DFT results

Formula  System  Method  Remark  Hf Bader charge (ground state) [e]  QTAIM charge of Hf in the presence of the core hole, including the hole's charge [e]
pristine monoclinic HfO<sub>2</sub>(-111)  surface Hf atom (bonded to 6 O, and to N of the adsorbate; 1.1 Å below the adsorbate-free surface's top heavy atom) beside intact adsorbed NF3, adsorption density 0.76 nm⁻²  r2SCAN on r2SCAN+rVV10 geometries  at best metastable, as a reacted form is lower  2.63  2.75